{"formula": "orthorhombic CuAlS2", "sg": "Pna2_1, orthorhombic", "observed": "CuAlS2 (chalcopyrite, I-42d): band gap = 3.5 eV (298 K)", "xc": "DD-r2SCANH with spin-orbit coupling", "computed E_g [eV]": 3.7}
{"formula": "MgBe4TeSe4", "sg": "I-4", "xc": "r2SCAN+rVV10", "rigidity modulus [GPa]": 41, "E [GPa]": 102}
{"formula": "orthorhombic CsCr3O8", "sg": "Pnma, orthorhombic", "xc": "r2SCAN+U, with HSE06's ε∞", "ε_s": 8}
{"formula": "Ga3AlO6", "sg": "R3", "xc": "a photodiode's simulation (drift-diffusion, with HSE06's gap and AMSET on r2SCAN's bands)", "saturation photocurrent per unit area [A/cm²]": 4001.2, "QE at 193 nm [%]": 100}
{"formula": "SrMg3Zn2", "sg": "P6/mmm", "xc": "DFT-r2SCAN", "rigidity modulus [GPa]": 20, "E [GPa]": 52}
{"formula": "rhombohedral Nb3Mo4", "sg": "R-3m, rhombohedral", "xc": "DFT-r2SCAN", "E_form [eV atom⁻¹]": -0.1}
{"formula": "Li2Zr3N4", "sg": "R-3m", "xc": "PBEsol with the coupling to phonons", "linear specific heat coefficient [mJ/(mol K²)]": 9.51}
{"formula": "monoclinic Rb2BrCl5", "sg": "P2_1/m, monoclinic", "case": "(100) facet", "xc": "DFT-r2SCAN", "surface energy γ [J/m²]": 0.1}
{"formula": "half-Heusler ScNiSb", "sg": "F-43m", "case": "temperature: 300, bands: hse06, carriers: holes, doping: 19", "xc": "perturbation theory (r2SCAN)", "ion-clamped dielectric constant passed to AMSET": 16.6}
{"formula": "orthorhombic Pd5Au2O8", "sg": "Fdd2, orthorhombic", "xc": "DFT-r2SCAN", "ρ [g/cm^3]": 8.81, "cohesive energy E_c [eV atom⁻¹]": 3.73}
{"formula": "tetragonal MgAl2SiN4", "sg": "I-42m, tetragonal", "xc": "DFT-r2SCAN", "ρ [g/cm^3]": 3.21, "energy above the lowest-energy combination of other phases [meV atom⁻¹]": 43, "cohesive energy E_c [eV atom⁻¹]": 5.55}
{"formula": "monoclinic Na2CuTiO4", "sg": "C2/m, monoclinic", "xc": "r2SCAN+U", "K_0 [GPa]": 114}
{"formula": "orthorhombic CsRbGa2TaO5(AsO4)", "sg": "P2_12_12_1, orthorhombic", "xc": "DFT-r2SCAN", "rigidity modulus [GPa]": 29, "E [GPa]": 69}
{"formula": "LiYFeH6", "sg": "F-43m", "xc": "DFT-r2SCAN", "rigidity modulus [GPa]": 53, "E [GPa]": 130}
{"formula": "rhombohedral MgMnO2", "sg": "R-3m, rhombohedral", "xc": "r2SCAN+U", "E_form [eV atom⁻¹]": -2.5}
{"formula": "monoclinic Lu5Th3V5WRe2B32", "sg": "Pm, monoclinic", "xc": "DFT-r2SCAN", "atomic volume [Å^3/atom]": 10}
{"formula": "monoclinic GaGe2Si4As", "sg": "C2/m, monoclinic", "xc": "DFT-r2SCAN", "ρ [g/cm^3]": 3.89, "energy above the lowest-energy combination of other phases [meV atom⁻¹]": 94, "cohesive energy E_c [eV atom⁻¹]": 4.04}
{"formula": "tetragonal CaSiP2", "sg": "I-42d, tetragonal", "xc": "LAK", "computed E_g [eV]": 2.1}
{"formula": "monoclinic Na2ZnSiS4", "sg": "Pc, monoclinic", "xc": "r2SCAN+rVV10", "magnetic moment per atom [μB/atom]": 0.0}
{"formula": "triclinic Mg3CdZn4Si6As12S2", "sg": "P1, triclinic", "xc": "r2SCANh", "optical dielectric constant": 8.49, "lowest zone-center optical phonon frequency [cm^-1]": 53, "maximum zone-center phonon frequency with LO-TO splitting [cm^-1]": 420}
{"formula": "tetragonal Sr4Ta3VO12", "sg": "P4/mnc, tetragonal", "case": "wavelength: 555, thickness: 200", "xc": "DFT-r2SCAN", "lowest plasma energy ħω_p over all polarisations [eV]": 2.06, "E_p,mid/E_p,max of the three principal plasma energies": 0.88, "photon-energy span of the optically clear window above the lowest-lying plasmon mode [eV]": 0.21, "optical reflectivity at a wavelength of 555 nm [%]": 6, "plasmonic quality factor −ε_1/ε_2 at 555 nm": 0.00, "CIELAB L*": 35}
{"formula": "rhombohedral GeBO3", "sg": "R-3, rhombohedral", "xc": "DFT-HSE06", "E_form [eV atom⁻¹]": -1.9}
{"formula": "rhombohedral Ra6LuAc(BO3)6", "sg": "R-3, rhombohedral", "xc": "PBE0", "atomic volume [Å^3/atom]": 16}
{"formula": "tetragonal DyYbMg6", "sg": "P4/mmm, tetragonal", "xc": "r2SCAN, quasi-harmonic to first order", "direction-averaged linear expansion coefficient α_L(300 K) computed with the r2SCAN functional [10⁻⁶/K]": 19.3, "r2SCAN-calculated mean Grüneisen constant at 300 K": 1.37, "constant-volume thermal pressure coefficient at 300 K from the r2SCAN functional [MPa/K]": 2.20}
{"formula": "CoNi3Si8", "sg": "C2/m", "xc": "DFT-PBEsol", "resistivity of a square wire of width 8 nm at 300 K [μΩ-cm]": 38.1}
{"formula": "trigonal Ti2SeS3", "sg": "P-3m1, trigonal", "xc": "DFT-r2SCAN", "rigidity modulus [GPa]": 21, "E [GPa]": 52}
{"formula": "orthorhombic SnTaO3N", "sg": "Amm2, orthorhombic", "xc": "DFT-r2SCAN", "computed E_g [eV]": 1.8}
{"formula": "trigonal LiCu2Bi8Sb", "sg": "P3m1, trigonal", "xc": "r2SCAN+rVV10", "atomic volume [Å^3/atom]": 30}
{"formula": "tetragonal TaNb2Sn", "sg": "P4/mmm, tetragonal", "xc": "Eliashberg theory (on r2SCAN's linear response, with PBEsol's spin-orbit correction)", "electron–phonon coupling constant times mean square phonon energy (r2SCAN, including any spin–orbit correction) [meV²]": 137, "ω_log (r2SCAN, with any SOC correction) [meV]": 16.5}
{"formula": "monoclinic Cu2ZnSiSe3S", "sg": "Cm, monoclinic", "xc": "DFT-HSE06", "computed E_g [eV]": 1.8}
{"formula": "cubic NF3", "sg": "Pa-3, cubic", "xc": "DFT-HSE06", "computed E_g [eV]": 9.0}
{"formula": "CuAlSiAs2S", "sg": "C2221", "xc": "r2SCANh", "computed smallest valence-to-conduction band separation at the same k-point [eV]": 1.25, "computed band gap including spin-orbit coupling [eV]": 1.24, "ρ [g/cm^3]": 4.14, "energy above the lowest-energy combination of other phases [meV atom⁻¹]": 41}